{"formula": "VRh", "sg": "Cmmm, No. 65", "case": "(110) slab, terminated by Rh over V", "xc": "r²SCAN", "workfunction [eV]": 4.76}
{"formula": "MgHfZn4", "sg": "P6/mmm, No. 191", "case": "(0001) slab, terminated by Mg over 2 Zn", "xc": "r²SCAN", "workfunction [eV]": 3.54}
{"formula": "RuPdAl2", "sg": "P4/mmm, No. 123", "case": "(001) slab, terminated by Al over Ru", "xc": "r²SCAN", "workfunction [eV]": 2.86}
{"formula": "Sc2RhCuGa4", "sg": "Amm2, No. 38", "case": "(100) slab, terminated by half a plane of ScCu over Ga", "xc": "r²SCAN", "workfunction [eV]": 3.89}
{"formula": "beta-PaH3", "case": "(100) slab, terminated by 2 H over Pa", "xc": "r²SCAN", "workfunction [eV]": 2.93}
{"formula": "Er2Ni2In", "sg": "Cmmm", "case": "(110) surface, ending in Er over Ni", "xc": "r²SCAN", "workfunction [eV]": 3.18}
{"formula": "Y6Ni20P13", "sg": "P-6, No. 174", "case": "(11-20) slab, terminated by YP over Ni and Ni", "xc": "r²SCAN", "workfunction [eV]": 3.82}
{"formula": "Y3InO", "sg": "Ama2, No. 40", "case": "(011) slab, terminated by half a plane of Y over Y and In", "xc": "r2SCAN+rVV10", "workfunction [eV]": 2.90}
{"formula": "infinite-layer SrCuO2", "case": "(100) slab, terminated by half a plane of CuO over SrO", "xc": "r²SCAN", "workfunction [eV]": 5.02}
{"formula": "BaRuRhGe2", "sg": "I-4m2, No. 119", "case": "(103) slab, terminated by Rh over Ge", "xc": "r²SCAN", "workfunction [eV]": 3.58}
{"formula": "SrGaTeO5", "sg": "C2/c, No. 15", "case": "(001) slab, terminated by O over Te", "xc": "r²SCAN", "workfunction [eV]": 3.85}
{"formula": "Hf2Pt2InSb", "sg": "I-42d, No. 122", "case": "(112) slab, terminated by 2 Hf over 2 Pt", "xc": "r²SCAN", "workfunction [eV]": 3.50}
{"formula": "SrLaZn10", "sg": "Pmmm, No. 47", "case": "(001) slab, terminated by half a plane of SrZn over Zn", "xc": "r²SCAN", "workfunction [eV]": 2.59}
{"formula": "SrNb8O14", "sg": "Pbam, No. 55", "case": "(110) slab, terminated by Sr2O2 over Nb", "xc": "r²SCAN", "workfunction [eV]": 3.12}
{"formula": "CoPt", "sg": "Pmma, No. 51", "case": "(001) slab, terminated by Pt over Co", "xc": "r²SCAN", "workfunction [eV]": 5.10}
{"formula": "Cu2InO4", "sg": "I41/a, No. 88", "case": "(110) slab, terminated by O over In", "xc": "r²SCAN", "workfunction [eV]": 6.04}
{"formula": "LaPtGa2Ge", "sg": "I4mm", "case": "(101) surface, ending in La over Ga", "xc": "r²SCAN", "workfunction [eV]": 2.42}
{"formula": "HfSn", "sg": "P213, No. 198", "case": "(111) slab, terminated by Hf over 3 Sn", "xc": "r²SCAN", "workfunction [eV]": 3.71}
{"formula": "AuCu3-type LaSn3", "case": "(110) slab, terminated by LaSn over 2 Sn", "xc": "r²SCAN", "workfunction [eV]": 3.35}
{"formula": "IrGe", "sg": "Pnma, No. 62", "case": "(001) slab, terminated by Ge over Ir", "xc": "r²SCAN", "workfunction [eV]": 4.67}
{"formula": "La3Pt4", "sg": "R-3, No. 148", "case": "(14-50) slab, terminated by Pt over La", "xc": "r²SCAN", "workfunction [eV]": 3.05}
{"formula": "Sc7Si2Te2", "sg": "Imm2, No. 44", "case": "(001) slab, terminated by Te over 2 Sc", "xc": "r²SCAN", "workfunction [eV]": 3.63}
{"formula": "Ca2NiSn6", "sg": "Amm2, No. 38", "case": "(011) slab, terminated by Sn over Ca and Sn", "xc": "r²SCAN", "workfunction [eV]": 4.20}
{"formula": "La2ZnAl", "sg": "P4/mmm, No. 123", "case": "(100) slab, terminated by 2 La over ZnAl", "xc": "r²SCAN", "workfunction [eV]": 2.95}
{"formula": "NdRuAsO", "sg": "P4/nmm, No. 129", "case": "(001) slab, terminated by Nd over 2 O", "xc": "r²SCAN", "workfunction [eV]": 3.56}
{"formula": "MgZn2-type SmOs2", "case": "(0001) slab, terminated by Sm over 3 Os", "xc": "r²SCAN", "workfunction [eV]": 1.77}
{"formula": "LN-type ZnSnO3", "case": "(0001) slab, terminated by half a plane of Sn over Zn", "xc": "r²SCAN", "workfunction [eV]": 6.11}
{"formula": "Er2Pd2In", "sg": "P4/mbm", "case": "(110) surface, ending in Pd over Er2Pd2", "xc": "r²SCAN", "workfunction [eV]": 4.03}
{"formula": "La5Cu4AuAl15", "sg": "I4mm", "case": "(1110) surface, ending in Cu4Au over La5Al10", "xc": "r²SCAN", "workfunction [eV]": 3.77}
{"formula": "CrRh2Te4", "sg": "C2/m, No. 12", "case": "(001) slab, terminated by Te over Rh", "xc": "r²SCAN", "workfunction [eV]": 5.03}
{"formula": "Co4Ga", "sg": "I4/m, No. 87", "case": "(110) slab, terminated by Ga over Co", "xc": "r²SCAN", "workfunction [eV]": 4.33}
{"formula": "Mn3CrS6", "sg": "R-3", "case": "(0001) surface, ending in Cr over 3 S", "xc": "r²SCAN", "workfunction [eV]": 3.66}